First-principles data

monoclinic Rb2NaCa4CuI12 (C2/m, monoclinic)
functional: r2SCAN+rVV10
density: 3.85 g/cc
atomization energy per atom: 3.25 eV per atom

trigonal TaMoTe2S2 (P-3m1, trigonal)
functional: r2SCAN+rVV10
remark: the magnetic order is undecided
maximum local moment m_max: 0.31 Bohr magnetons
magnetization: 0.06 T
modulus of the electron spin polarization P(EF): 41 %
min(E_non-FM) − EFM: 0.0 meV per magnetic atom

tetragonal MnFeGa2 (P4/mmm, tetragonal), (221) face
functional: r2SCAN meta-GGA
γ_surf: 1.49 J/m2

CaTi2O4-type MgAl2O4
functional: r2SCAN meta-GGA
formation energy: -3.16 eV per atom
experiment: MgAl2O4 (Fd-3m): formation enthalpy -2299.1 kJ/mol (298.15 K, oxide melt solution calorimetry)

rhombohedral Al7Te10 (R32, rhombohedral)
functional: r2SCAN+rVV10
compression modulus: 24 GPa

CaCuP (P63/mmc)
functional: r2SCAN+rVV10
formation energy: -1.00 eV per atom

InGaAs2 (F-43m)
functional: HSE06 hybrid DFT
V/N: 25.7 Å³/atom

B2 IrAl
functional: r2SCAN meta-GGA
lowest antisite pair formation energy: 4.10 eV

tetragonal Zn8Be8TiGe15N32 (P-4, tetragonal)
functional: B3LYP
formation energy: -0.41 eV per atom

triclinic Bi3SbO8 (P-1, triclinic), (100) face
functional: r2SCAN meta-GGA
γ_surf: 0.74 J/m2

rhombohedral NdYB2N4 (R32, rhombohedral), (10-11) face
functional: r2SCAN meta-GGA
γ_surf: 1.51 J/m2

tetragonal LiTlI4 (I-4, tetragonal)
functional: r2SCAN+rVV10
shear elastic modulus: 5 GPa
modulus of elasticity: 13 GPa

Nb8Au3N4 (R3m)
functional: r2SCAN meta-GGA
V/N: 14.6 Å³/atom

orthorhombic Ba3LaY8O16 (Pmn21, orthorhombic)
functional: r2SCAN meta-GGA
density: 5.87 g/cc
decomposition energy (negative if stable): 28 meV atom⁻¹
atomization energy per atom: 6.74 eV per atom
electronic density of states at the Fermi level N(EF): 0.07 per eV per atom

cubic Mg3VO4 (Pm-3m, cubic)
functional: r2SCAN+U
maximum local moment m_max: 2.19 Bohr magnetons
magnetization: 0.00 T
min(E_non-FM) − EFM: -106.8 meV per magnetic atom

orthorhombic ThWCoSi2 (Cccm, orthorhombic)
functional: r2SCAN meta-GGA
density: 10.24 g/cc
decomposition energy (negative if stable): 130 meV atom⁻¹
atomization energy per atom: 6.08 eV per atom
electronic density of states at the Fermi level N(EF): 0.49 per eV per atom

rhombohedral Cu2Bi3I2 (R-3m, rhombohedral)
functional: r2SCAN+rVV10
net spin moment: 0.00 μ_B/atom

Sc3ZrGaSi2Te (Cmcm)
functional: r2SCAN+rVV10
remark: the magnetic order is undecided
net spin moment: 0.03 μ_B/atom

Cu2BeGeSe4 (I-42m), (112) surface
functional: r2SCAN meta-GGA
γ_surf: 0.44 J/m2

MnIn23As7TeSe24 (Cm)
functional: r2SCAN+rVV10
remark: the magnetic order is undecided
net spin moment: 0.09 μ_B/atom

KGa11O17 (P63/mmc)
functional: r2SCAN meta-GGA
shear elastic modulus: 59 GPa
modulus of elasticity: 157 GPa

orthorhombic Sr2BeO3 (Cmce, orthorhombic)
functional: r2SCAN+rVV10
shear elastic modulus: 56 GPa
modulus of elasticity: 145 GPa

tetragonal CaLa2AlBr3 (P4/mmm, tetragonal)
functional: r2SCAN+rVV10
net spin moment: 0.00 μ_B/atom

triclinic Sr5CuIr4O18 (P1, triclinic)
functional: r2SCAN meta-GGA
net spin moment: 0.00 μ_B/atom